Calculated properties

r²SCAN+rVV10 run on CsPrMgS3 (space group Cmcm) finished: G-modulus = 16 GPa, Young's modulus of elasticity = 41 GPa
r²SCAN run on PtCu3Be4 (space group I4/mmm), (114) facet finished: WF = 5.07 eV
r²SCAN run on NiMn3N4 (space group Pm-3m) finished: total magnetic moment per atom = 0.27 μB per atom
r²SCAN run on MgSc2S4 (space group Fd-3m) finished: incompressibility = 76 GPa
r²SCAN run on Ba3Zn7O10 (space group Pnnm) finished: volumetric mass density = 6.27 g cm⁻³, energy above the lowest-energy combination of other phases = 38 meV atom⁻¹, cohesive energy Ec = 4.21 eV atom⁻¹
r²SCAN run on spinel MgIn2O4 (space group Fd-3m), (100) facet (remark: may be polar) finished: surface formation energy = 1.66 J/m²
r²SCAN+rVV10 run on TlGeTe2 (space group P21/c), temperature: 300 finished: maximum directional lattice thermal conductivity at 300 K from the Boltzmann transport equation with r2SCAN = 0.35 W m-1 K-1, average lattice thermal conductivity κL at 300 K without isotope scattering (Boltzmann transport equation, r2SCAN) = 0.28 W m-1 K-1, four-phonon scattering fraction for heat-carrying modes at 300 K from the Boltzmann transport equation with r2SCAN = 18.4 %, κ-weighted median phonon MFP (r2SCAN, BTE, 300 K) = 13.0 nm, lattice thermal conductivity κa at 300 K from r2SCAN BTE calculations = 0.25 W m-1 K-1, κ_lat,b (300 K, BTE, r2SCAN) = 0.22 W m-1 K-1
Boltzmann equation in r²SCAN run on SiSeS (space group I41/a), temperature: 300 finished: orientationally averaged κ_lat at 300 K from r2SCAN = 0.93 W m-1 K-1, r2SCAN BTE phonon thermal conductivity κph in the direction of poorest heat conduction at 300 K = 0.42 W m-1 K-1, κL anisotropy (max/min) at 300 K from the r²SCAN phonon BTE = 2.82, average phonon broadening relative to mode frequency at 300 K from the BTE with the r2SCAN functional = 1.90 %, wave-like tunneling fraction of the lattice thermal conductivity at 300 K from the Boltzmann transport equation with r2SCAN = 15.00 %
r²SCAN+U+rVV10 run on V2O3F2 (space group C2/m) finished: theoretical smallest valence-to-conduction band separation at the same k-point = 0.69 eV
r²SCAN+U run on Li3UF6 (space group P21/m) finished: volumetric mass density = 5.72 g cm⁻³, energy above the lowest-energy combination of other phases = 42 meV atom⁻¹
r²SCAN+rVV10 run on PaTe5 (space group Cmcm) (remark: the magnetic order is undecided) finished: largest atomic magnetic moment = 0.78 Bohr magnetons, saturation magnetization = 0.00 T, absolute value of the spin polarization at EF = 0.00 %
HSE06 run on Cs2Zn3Te4 (space group Ibam), temperature: 300 finished: maximum directional lattice thermal conductivity κ_lat at T = 300 K (BTE with HSE06 force constants) = 0.70 W m-1 K-1, mean phonon thermal conductivity κph at 300 K for isotopically pure material (Boltzmann transport, HSE06) = 0.57 W m-1 K-1, HSE06-BTE ratio of four-phonon to total scattering for heat-conducting modes at T = 300 K = 19.4 %, HSE06 BTE mean free path Λ50 at 50% thermal conductivity accumulation at 300 K = 7.8 nm, HSE06 lattice thermal conductivity in the a direction at 300 K from the phonon BTE = 0.70 W m-1 K-1, bb component of the lattice thermal conductivity tensor at 300 K (BTE with HSE06 force constants) = 0.64 W m-1 K-1